At the r2SCAN level, the complex formed by substitutional P and substitutional P in diamond (C) (remark: P_C–P_C(0) is lower with its parts further apart) shows a charge-state transition level (+1/0) referenced to the VBM of 3.37 eV.
At the r2SCAN level, Lu5Tc2O12 [No. 12] shows a Weiss temperature of -181 K.